At the RPBE level, HCHO adsorbed on bare Cu(111) (coverage 1.14 per nm², intact) (remark: the same calculation in r2SCAN+rVV10 missed its lab check) shows a binding energy to the surface (negative if bound) of 0.32 eV. According to vdW-DF2, ZrCp(NMe2)3 adsorbed on bare Ni(111) (coverage 1.20 per nm², intact) (remark: the same calculation in r2SCAN+rVV10 missed its lab check) has a binding energy to the surface (negative if bound) of -0.94 eV. According to rev-vdW-DF2//r²SCAN+rVV10, O2/monolayer MoS2, freestanding (molecularly adsorbed at 0.72 per nm²) (remark: not checked against measurements) has a binding energy to the surface (negative if bound) of -0.09 eV. According to RPBE-D3//r²SCAN+rVV10, atomic H on bare beta-Si3N4(0001) (adsorbate density 0.67 nm^-2) (remark: not checked against measurements; the surface is metastable, as it has a lower form) has a binding energy to the surface (negative if bound) of -3.15 eV and an adsorption energy referenced to half a gas-phase H2 molecule of -0.86 eV. At the HSE06-D3//r²SCAN+rVV10 level, HNMe2 adsorbed on amorphous HfO2 with 6.7 F per nm² (coverage 0.84 per nm², intact) (remark: not checked against measurements; one small patch, and a learned potential made the glass; the surface is metastable, as it has a lower form; a bond of the surface opens) shows a binding energy to the surface (negative if bound) of -1.75 eV. According to r²SCAN+rVV10//rev-vdW-DF2, MoO2F adsorbed on Mo(110) (remark: the same calculation in rev-vdW-DF2 missed its lab check) has a ΔE_ads (negative for stable adsorption) of -5.70 eV and a formation energy referenced to solid Mo and gas-phase HF, H2O and H2 of -3.66 eV. According to RPBE-D3//r²SCAN+rVV10, MgCp2 adsorbed on bare bixbyite Y2O3(111) (molecularly adsorbed at 0.52 per nm²) (remark: not checked against measurements; partly dissociated, with a bond stretched by over 18%) has a binding energy to the surface (negative if bound) of -2.03 eV. At the r²SCAN+rVV10 level, H2S adsorbed on hydroxylated MgO(111), with 13.1 bridging OH per nm² (coverage 1.09 per nm², intact) (remark: not checked against measurements) shows a binding energy to the surface (negative if bound) of -0.34 eV. At the rev-vdW-DF2//r²SCAN+rVV10 level, EtI adsorbed on Si(100)-(2×1), with one H on each dimer atom (molecularly adsorbed at 0.85 per nm²) (remark: not checked against measurements) shows a binding energy to the surface (negative if bound) of -0.30 eV. According to RPBE//rev-vdW-DF2, adsorbed SiBr3N(CH3)2 on Si-terminated TaSi2(10-12) (remark: the same calculation in rev-vdW-DF2 missed its lab check) has a ΔE_ads (negative for stable adsorption) of 0.41 eV and a formation energy referenced to gas-phase CH4, NH3, SiH4, HBr and H2 of 0.34 eV. At the rev-vdW-DF2//r²SCAN+rVV10 level, WF6 on pristine rutile-type SnO2(110) (molecularly adsorbed at 0.78 per nm²) (remark: not checked against measurements; partly dissociated, with a bond stretched by over 18%; depends on the slab's thickness) shows a binding energy to the surface (negative if bound) of -1.08 eV. At the r²SCAN+rVV10 level, Hf(MeCp)2Me(OMe) adsorbed on TiN(111), with a full layer of O in the places of the next N, and H on one O in three (coverage 0.62 per nm², intact) (remark: not checked against measurements; an idealized termination) shows a binding energy to the surface (negative if bound) of -1.29 eV. According to RPBE-D3//r²SCAN+rVV10, AlMeCl2 adsorbed on α-cristobalite SiO2(101) with 4.9 single silanols per nm² (molecularly adsorbed at 0.61 per nm²) (remark: the same calculation in r2SCAN+rVV10 missed its lab check; counts from the monomer, though the vapour can be largely dimers) has a binding energy to the surface (negative if bound) of -1.29 eV. According to ωB97M-V//r²SCAN+rVV10, SiCl4 adsorbed on a bare GaSb(110) slab (molecularly adsorbed at 0.63 per nm²) (remark: the same calculation in r2SCAN+rVV10 missed its lab check) has a binding energy to the surface (negative if bound) of -0.56 eV. According to rev-vdW-DF2, H2O on the bare gold (111) surface (molecularly adsorbed at 0.86 per nm²) (remark: the same calculation in r2SCAN+rVV10 missed its lab check; the real surface's reconstruction is left out) has a binding energy to the surface (negative if bound) of -0.24 eV. At the RPA@PBEsol//r²SCAN+rVV10 level, NH3 on the bare palladium (111) surface (molecularly adsorbed at 0.95 per nm²) (remark: this method missed its lab check) shows a binding energy to the surface (negative if bound) of -0.89 eV. At the ωB97M-V//r²SCAN+rVV10 level, Zr(NEtMe)4 adsorbed on hydroxylated α-Al2O3(0001), with 15.3 bridging OH per nm² (molecularly adsorbed at 0.73 per nm²) (remark: not checked against measurements) shows a binding energy to the surface (negative if bound) of -1.41 eV. At the rev-vdW-DF2 level, SiCl4 adsorbed on a bare TaC(100) slab (molecularly adsorbed at 0.78 per nm²) (remark: the same calculation in r2SCAN+rVV10 missed its lab check) shows a binding energy to the surface (negative if bound) of -2.43 eV. According to rev-vdW-DF2, Al(NMe2)3 adsorbed on bare Ru(0001) (coverage 0.99 per nm², intact) (remark: the same calculation in r2SCAN+rVV10 missed its lab check; counts from the monomer, though the vapour can be largely dimers) has a binding energy to the surface (negative if bound) of -3.27 eV. At the rev-vdW-DF2//r²SCAN+rVV10 level, AlMe2(OiPr) adsorbed on fluorinated wurtzite ZnO(10-10), with 11.9 F per nm² (molecularly adsorbed at 0.75 per nm²) (remark: not checked against measurements; counts from the monomer, though the vapour can be largely dimers; the surface is metastable, as it has a lower form; at best metastable, as a reacted form is lower in r2SCAN+rVV10; a bond of the surface opens) shows a binding energy to the surface (negative if bound) of -2.21 eV. At the optB88-vdW//rev-vdW-DF2 level, F-precovered Ir(111) (11.6 F per nm²) with adsorbed Si2H6 (periodic surface cell of 1.03 square nanometres) (remark: the same calculation in rev-vdW-DF2 missed its lab check on clean surfaces; a pose with a barely broken bond is lower; an adsorbate has partly split; an adsorbed state may be short-lived; it may split as it lands) shows a ΔE_ads (negative for stable adsorption) of -3.40 eV. According to r²SCAN+rVV10, W(CO)6 adsorbed on a bare Cu2O(111) slab (molecularly adsorbed at 0.81 per nm²) (remark: not checked against measurements; the surface is metastable, as it has a lower form; a bond of the surface opens) has a binding energy to the surface (negative if bound) of -1.37 eV. According to rev-vdW-DF2, SiH2I2 on the Si-terminated C49-TiSi2(021) surface (a < c < b) (remark: this method missed its lab check) has a ΔE_ads (negative for stable adsorption) of -0.49 eV and a formation energy E_f with respect to gaseous HI, SiH4 and H2 of -1.83 eV. According to rev-vdW-DF2, SiCl2 adsorbed on bare Rh(111) (coverage 1.01 per nm², intact) (remark: the same calculation in r2SCAN+rVV10 missed its lab check; at best metastable, as a reacted form is lower in r2SCAN+rVV10) has a binding energy to the surface (negative if bound) of -3.42 eV.